Simulation summary

bare (0001) surface of α-Al₂O₃, ordered monolayer of the phosphonic acid C11H25O4P (R-PO(OH)2 → RPO3H* + H*, R = 11-hydroxyundecyl, H* on a surface anion), 3.41 molecules per nm², 2 per cell by rev-vdW-DF2 (remark: not checked against measurements; protons moved, so the layer isn't quite the equation's product; includes a rearrangement of the surface) -> reaction energy per molecule relative to the uncoated surface and gas-phase molecules (negative = favorable) -4.44 eV, ΔE_rxn per unit area (vs uncoated surface + gas, negative if exothermic) -15.1 eV/nm²
clean Cu(111), ordered monolayer of the phosphonic acid C6H7O3P (R-PO(OH)2 → RPO3* + H2, R = phenyl), 4.55 molecules per nm², 2 per cell by r2SCAN+rVV10 on rev-vdW-DF2 geometries (remark: not checked against measurements) -> reaction energy per molecule relative to the uncoated surface and gas-phase molecules (negative = favorable) -1.42 eV, work function Φ of the uncoated substrate 4.96 eV
clean W(110), ordered monolayer of the phosphonic acid C6H7O3P (R-PO(OH)2 → RPO3* + H2, R = phenyl), 3.54 molecules per nm², 1 per cell by rev-vdW-DF2 (remark: not checked against measurements) -> reaction energy per molecule relative to the uncoated surface and gas-phase molecules (negative = favorable) -3.62 eV, ΔE_rxn per unit area (vs uncoated surface + gas, negative if exothermic) -12.8 eV/nm², work function Φ of the uncoated substrate 5.11 eV
bare monoclinic HfO₂(001) substrate, ordered monolayer of the alcohol C12H26O (R-OH → RO* + H*, R = dodecyl, H* on a surface anion), 2.53 molecules per nm², 2 per cell by optB88-vdW on rev-vdW-DF2 geometries (remark: not checked against measurements; includes a rearrangement of the surface) -> reaction energy per molecule relative to the uncoated surface and gas-phase molecules (negative = favorable) -3.47 eV
clean Mo(110), ordered monolayer of the alkyne C6H10 (R-C≡CH → RCC* + ½ H2, R = butyl), 4.09 molecules per nm², 2 per cell by BEEF-vdW on rev-vdW-DF2 geometries (remark: not checked against measurements) -> reaction energy per molecule relative to the uncoated surface and gas-phase molecules (negative = favorable) -3.12 eV, work function Φ of the uncoated substrate 4.79 eV
bare monoclinic WO₃(001) substrate, ordered monolayer of the amine C8H19N (R-NH2 → RNH2*, R = octyl), 3.69 molecules per nm², 2 per cell by r2SCAN+rVV10 on rev-vdW-DF2 geometries (remark: not checked against measurements) -> reaction energy per molecule relative to the uncoated surface and gas-phase molecules (negative = favorable) -2.21 eV